compound	symmetry	case	functional	remark	result
process SiOCl(g) + e⁻ → SiCl(g) + O⁺(g) + 2e⁻	-	-	PBE0-D3(BJ)//ωB97X-D3(BJ)	not checked against measurements	0 K thermochemical limit for the reaction 19.31 eV
HfC	Fm-3m	Cu on the Hf site (CuHf)	r²SCAN	not checked against measurements	defect formation energy of dissolved Cu, chemical potentials fixed by bulk Cu and bulk Hf 7.28 eV